With HSE06 with spin–orbit coupling, we obtain for CB electrons in Tl2PbZrSe4 (C2/c) an absolute Seebeck coefficient S(T = 900 K) at doping level N = 1e+18 cm⁻³ of -484 uV/K, an absolute Seebeck coefficient S(T = 900 K) at doping level N = 1e+19 cm⁻³ of -332 uV/K, an absolute Seebeck coefficient S(T = 900 K) at doping level N = 1e+20 cm⁻³ of -165 uV/K and an absolute Seebeck coefficient S(T = 900 K) at doping level N = 1e+21 cm⁻³ of -59 uV/K.

With HSE06 with spin–orbit coupling, we obtain for electrons in Ca2P2Se6 (P21/c) an absolute Seebeck coefficient S(T = 900 K) at doping level N = 1e+18 cm⁻³ of -751 uV/K, an absolute Seebeck coefficient S(T = 900 K) at doping level N = 1e+19 cm⁻³ of -553 uV/K, an absolute Seebeck coefficient S(T = 900 K) at doping level N = 1e+20 cm⁻³ of -355 uV/K and an absolute Seebeck coefficient S(T = 900 K) at doping level N = 1e+21 cm⁻³ of -160 uV/K.

With r2SCAN with spin–orbit coupling, we obtain for free holes in AgZnInSe3 (Cm) (remark: The undoped crystal's own electrons and holes change the coefficient by 10 μV/K or more up to 10¹⁹ per cm³ at 600 K and up to 10¹⁹ at 900 K, and the second set's often at heavier doping and lower temperature too. Those values, of which some even have their sign reversed, hang on the gap, and on giving electrons and holes the same relaxation time. r2SCAN usually makes a gap too narrow. HSE06 gives these bands a gap of 0.93 eV) an absolute Seebeck coefficient S(T = 900 K) at doping level N = 1e+18 cm⁻³ of -117 uV/K, an absolute Seebeck coefficient S(T = 900 K) at doping level N = 1e+19 cm⁻³ of 220 uV/K, an absolute Seebeck coefficient S(T = 900 K) at doping level N = 1e+20 cm⁻³ of 269 uV/K and an absolute Seebeck coefficient S(T = 900 K) at doping level N = 1e+21 cm⁻³ of 91 uV/K.

Calculations on CB electrons in antiperovskite Sr3SnO with HSE06 with spin–orbit coupling yield an absolute Seebeck coefficient S(T = 900 K) at doping level N = 1e+18 cm⁻³ of -4 uV/K, an absolute Seebeck coefficient S(T = 900 K) at doping level N = 1e+19 cm⁻³ of -61 uV/K and an absolute Seebeck coefficient S(T = 900 K) at doping level N = 1e+20 cm⁻³ of -119 uV/K.

With HSE06 with spin–orbit coupling, we obtain for CB electrons in Mg2ZnTeO6 (R3) an absolute Seebeck coefficient S(T = 900 K) at doping level N = 1e+18 cm⁻³ of -513 uV/K, an absolute Seebeck coefficient S(T = 900 K) at doping level N = 1e+19 cm⁻³ of -317 uV/K and an absolute Seebeck coefficient S(T = 900 K) at doping level N = 1e+20 cm⁻³ of -140 uV/K.

With HSE06 with spin–orbit coupling, we obtain for free holes in Cu2InAlSe3S (P1) an absolute Seebeck coefficient S(T = 900 K) at doping level N = 1e+18 cm⁻³ of 740 uV/K, an absolute Seebeck coefficient S(T = 900 K) at doping level N = 1e+19 cm⁻³ of 542 uV/K, an absolute Seebeck coefficient S(T = 900 K) at doping level N = 1e+20 cm⁻³ of 347 uV/K and an absolute Seebeck coefficient S(T = 900 K) at doping level N = 1e+21 cm⁻³ of 169 uV/K.

With r2SCAN with spin–orbit coupling, we obtain for free holes in MoSeS (P-3m1) (remark: The undoped crystal's own electrons and holes change the coefficient by 10 μV/K or more up to 10¹⁹ per cm³ at 900 K, and the second set's often at heavier doping and lower temperature too. Those values hang on the gap, and on giving electrons and holes the same relaxation time. r2SCAN usually makes a gap too narrow. HSE06 gives these bands a gap of 1.29 eV) an absolute Seebeck coefficient S(T = 900 K) at doping level N = 1e+18 cm⁻³ of 103 uV/K, an absolute Seebeck coefficient S(T = 900 K) at doping level N = 1e+19 cm⁻³ of 398 uV/K, an absolute Seebeck coefficient S(T = 900 K) at doping level N = 1e+20 cm⁻³ of 228 uV/K and an absolute Seebeck coefficient S(T = 900 K) at doping level N = 1e+21 cm⁻³ of 62 uV/K.

With r2SCAN with spin–orbit coupling, we obtain for CB electrons in CaMgSi2O6 diopside an absolute Seebeck coefficient S(T = 900 K) at doping level N = 1e+18 cm⁻³ of -536 uV/K, an absolute Seebeck coefficient S(T = 900 K) at doping level N = 1e+19 cm⁻³ of -340 uV/K and an absolute Seebeck coefficient S(T = 900 K) at doping level N = 1e+20 cm⁻³ of -157 uV/K.

With HSE06, we obtain for CB electrons in HoNiSb (F-43m) an absolute Seebeck coefficient S(T = 900 K) at doping level N = 1e+18 cm⁻³ of 37 uV/K, an absolute Seebeck coefficient S(T = 900 K) at doping level N = 1e+19 cm⁻³ of -117 uV/K, an absolute Seebeck coefficient S(T = 900 K) at doping level N = 1e+20 cm⁻³ of -294 uV/K and an absolute Seebeck coefficient S(T = 900 K) at doping level N = 1e+21 cm⁻³ of -124 uV/K.

With HSE06 with spin–orbit coupling, we obtain for holes in Na2Cu4S3 (C2/m) an absolute Seebeck coefficient S(T = 900 K) at doping level N = 1e+18 cm⁻³ of 408 uV/K, an absolute Seebeck coefficient S(T = 900 K) at doping level N = 1e+19 cm⁻³ of 427 uV/K, an absolute Seebeck coefficient S(T = 900 K) at doping level N = 1e+20 cm⁻³ of 237 uV/K and an absolute Seebeck coefficient S(T = 900 K) at doping level N = 1e+21 cm⁻³ of 68 uV/K.

With HSE06 with spin–orbit coupling, we obtain for CB electrons in Zn2HfO4 (C2/m) an absolute Seebeck coefficient S(T = 900 K) at doping level N = 1e+18 cm⁻³ of -512 uV/K, an absolute Seebeck coefficient S(T = 900 K) at doping level N = 1e+19 cm⁻³ of -316 uV/K and an absolute Seebeck coefficient S(T = 900 K) at doping level N = 1e+20 cm⁻³ of -139 uV/K.

Calculations on free holes in NaAuO2 (Cmcm) with HSE06 with spin–orbit coupling yield an absolute Seebeck coefficient S(T = 900 K) at doping level N = 1e+18 cm⁻³ of 808 uV/K, an absolute Seebeck coefficient S(T = 900 K) at doping level N = 1e+19 cm⁻³ of 610 uV/K, an absolute Seebeck coefficient S(T = 900 K) at doping level N = 1e+20 cm⁻³ of 413 uV/K and an absolute Seebeck coefficient S(T = 900 K) at doping level N = 1e+21 cm⁻³ of 225 uV/K.